Calculated properties

A substitutional Se impurity at the C site in 4H-silicon carbide (4H polytype, charge +1, spin 1/2, on the hexagonal site of C, about Cs symmetry, nucleus: Si with 3 C at 1.84 Å and 1 Se at 2.35 Å, with the most spin) was studied in HSE06 (remark: the isotropic part lacks core polarization), where its weakest principal silicon-29 hyperfine coupling equals -30.4 MHz, its median-magnitude eigenvalue of A(²⁹Si) equals -30.4 MHz and its largest-magnitude principal value of the ²⁹Si hyperfine tensor equals -130 MHz.

the reaction Ir(EtCp)(chd)* + O* → Ir(cyclo[CH2CHCHCHCHCH])(EtCp)* + OH* on Ir(100) (chd: 1,3-cyclohexadiene) was studied in r2SCAN+rVV10//rev-vdW-DF2 (remark: this method puts whole depositions too far uphill; an adsorbed state has a lower form, perhaps behind a barrier; an adsorbate's ring lies on the surface, and has nearly left its metal), where its reaction energy with each species adsorbed separately equals -4.46 eV.

Within optB86b-vdW, a 3-layer stack of α-In2Se3-type Ga2Se3 (fourfold side down) in AbBcA BaAcB AbBcA stacking (sites labeled bottom to top, uppercase for anions and lowercase for cations) (remark: not checked against measurements; rough, as the gap is nearly or fully closed) is found to have a dipole potential step (upper vacuum relative to lower vacuum) of -2141.6 mV and an out-of-plane polarization P_2D (positive upward) of -18.962 pC/m.

A W–vacancy defect pair (W<sub>Hf</sub>–V<sub>O</sub>) in HZO (HfZrO<sub>4</sub>) (Pc, monoclinic) (polar orthorhombic phase, Hf and Zr in alternate (001) planes, charge +3, spin 1/2, on the O site with 2 Hf and 2 Zr at a mean 2.19 Å, about C1 symmetry, nucleus: O with 1 W at 1.98 Å and 2 Zr at 2.08 to 2.21 Å, 1.98 Å from the atom with the most spin) was studied in PBEsol on HSE06 geometries (remark: the sign means little, as η is near 1), where its ¹⁷O quadrupole coupling constant equals 2.31 MHz.

Ge on C's site next to a vacancy of C in C (Fd-3m) (charge -1, spin 1/2, about C2h symmetry, nucleus: C with 3 C at 1.51 to 1.54 Å and 1 Ge at 2.00 Å, 2.74 Å from the atom with the most spin, mean of 2 alike) was studied in DD-PBE0 on HSE06 geometries, where its ¹³C Fermi contact term a equals -12.0 MHz, its axial component b of the carbon-13 hyperfine tensor (A∥ = a + 2b) equals -1.03 MHz and its Voronoi atomic spin population ρ equals -0.010 electrons.

Sr on Zr's site in monoclinic ZrO2 (P21/c) (net spin 0 μB at charge 0 and 1 μB at charge -1, in a metastable form at charge 0) was studied in DD-r2SCAN + one-dimensional multiphonon theory with HSE06 coupling (remark: a lower electronic state was found; one charge is never the lowest (negative U); the host also self-traps holes; other routes probably dominate; such values missed their lab check badly, and real capture can be far faster), where its σ<sub>p</sub> (direct multiphonon, 300 K, q = -1) equals 3.4e-17 cm².

Within PBEsol (partly with r2SCAN force constants) + T-matrix and Boltzmann transport, a substitutional K impurity at the In site in indium gallium zinc oxide (ZnInGaO<sub>4</sub>) (R3m, rhombohedral) (ordered structure, charge state -2, phonon-carrier scattering neglected, directionally averaged) (remark: the same calculation in r2SCAN missed its lab check on dopants that give free carriers; the defect's scattering is probably a little low; the real, disordered material conducts heat much less well) is found to have a defect density threshold for 10% suppression of κ<sub>ph</sub> at room temperature of 6.7e+19 cm^-3.

Within B2GP-PLYP-D3(BJ)//ωB97X-D3(BJ), the gas-phase dissociative ionization e⁻ + Fe(CO)4(PMe3) → Fe(CO)4 + PMe3⁺ + 2 e⁻ (remark: not checked against measurements; the double hybrid and the other functionals disagree; a ground state's spin is unsure; spin-contaminated) is found to have a thermodynamic energy threshold E<sub>thr</sub> at 0 K of 11.83 eV.

diffusion of the interstitial F in bulk CsCl-type RuAl was studied in PBEsol (remark: not checked against measurements), where its E<sub>m</sub> equals 0.12 eV.

Within rev-vdW-DF2, the SiHF* → SiF* + H* elementary reaction on Si-terminated ZrSi<sub>2</sub> ((021) facet, axes c < a < b) (remark: the barrier may be too low, as DFT didn't follow the whole path) is found to have a Si-H bond length in the transition state (breaking bond) of 1.84 Å, an absolute value of the transition-state imaginary frequency, frozen slab of 229 1/cm, a q<sub>Bader</sub>(ads) at the TS of -0.53 e and a ΔE<sub>ZPE</sub>‡ for the forward reaction of -0.09 eV.

interstitial Ni in amorphous La<sub>2</sub>Si<sub>2</sub>O<sub>7</sub> (net charge +3, Fermi energy at midgap, cell average over ground-state sites) was studied in HSE06 on r2SCAN geometries (remark: not checked against measurements; a learned potential made the glass; the glass settled further in some cells), where its incorporation energy relative to an isolated Ni atom equals -0.87 eV.

the gas-phase dissociative ionization e⁻ + Zn(SMe)2 → Zn(SMe) + SMe⁺ (rearranged) + 2 e⁻ was studied in PBE0-D3(BJ)//ωB97X-D3(BJ) (remark: not checked against measurements), where its thermodynamic energy threshold E<sub>thr</sub> at 0 K equals 11.21 eV.